- monoclinic hafnium oxide, complex formed by a substitutional S impurity at the O site and a H interstitial, O site in a shell of 3 Hf, mean radius 2.08 Å, charge states +3 and +2 with net moments of 0 μB and 1 μB respectively: HISS (remark: it has rearranged away from the named sites; a lower electronic state was found; one charge is never the lowest (negative U); such barriers missed their lab check, and real ones can be far lower) electron capture barrier from Marcus theory (initial charge state +3) 0.10 eV